DFT-PBEsol run on LiAgSe (space group Cmme, No. 67) finished: volume = 21.1 Å³ per atom
SevenNet-l3i5 (machine-learned potential) run on YRhNiIn (space group Imm2, No. 44) finished: volume = 18.1 Å³ per atom
DFT (r2SCAN) run on Cd5ZnSe2S2Te2 (space group Cm, No. 8) finished: volume = 28.6 Å³ per atom
DFT (LDA) run on thallium(I) orthovanadate (space group Imm2, No. 44) finished: volume = 18.0 Å³ per atom
DFT-PBEsol run on Sc2CoAg (space group P4/mmm), at 3 GPa finished: volume = 16.5 Å³ per atom
DFT-PBEsol run on Ba2SrZn (space group P4/mmm, No. 123) finished: volume = 43.2 Å³ per atom
r²SCAN+D3(BJ) run on Cs2AsBr5 (space group I4mm) finished: volume = 38.8 Å³ per atom
hybrid DFT (HSE06) run on Al2Ga2P2BiSb (space group Pmm2, No. 25) finished: volume = 25.1 Å³ per atom
sX-LDA run on lithium hexafluoroplumbate (space group P-31m, No. 162) finished: volume = 10.2 Å³ per atom
PET-OMat-S (machine-learned potential) run on SiGe2 (space group Cm, No. 8) finished: volume = 22.5 Å³ per atom
r²SCAN+SOC run on ordered In0.75Al0.25As (space group Pmm2, No. 25) finished: volume = 26.9 Å³ per atom
DFT (r2SCAN) run on Al2Ga2As3Sb (space group Amm2) finished: volume = 24.4 Å³ per atom
optPBE-vdW run on CoNi2Cu (space group P4/mmm, No. 123) finished: volume = 11.2 Å³ per atom
CAM-B3LYP run on ZnCdHg2S4 (space group I-4, No. 82) finished: volume = 24.3 Å³ per atom
DFT-PBEsol run on Ir2ZnAl (space group I4/mmm, No. 139) finished: volume = 13.3 Å³ per atom
r²SCAN+D3(BJ)-ATM run on MgHg3SeTe3 (space group R3m, No. 160), (0001)-plane biaxial strain: +1.6% finished: volume = 33.7 Å³ per atom